Simulation summary

r2SCAN meta-GGA run on zinc-blende SiGe (F-43m), vacancy of Si next to interstitial F, an ordered alloy (remark: v_Si–F_i(-1) can rearrange into a lower defect; v_Si–F_i(-2) can rearrange into a lower defect) finished: (−/2−) double acceptor level above the valence band = 0.82 eV
HSE06 hybrid DFT run on Ge-I, O–C defect pair (O_i–C_Ge) (remark: shallow levels aren't counted) finished: only stable defect charge = 0 e
RPA+ on HSE06's orbitals run on GaP, interstitial Li (Li_i) diffusion, zinc-blende, +1 charge state finished: 3D migration barrier = 0.66 eV
r2SCAN+rVV10 run on KC6O3NH2Cl2 (P-1) finished: energy of exfoliation = 12.6 meV/Å², exfoliation energy E_exf = 12 meV per atom, single-layer ionisation potential = 5.55 eV, electron affinity of the monolayer = 4.06 eV, layer thickness d (between outermost atomic centres) = 14.03 Å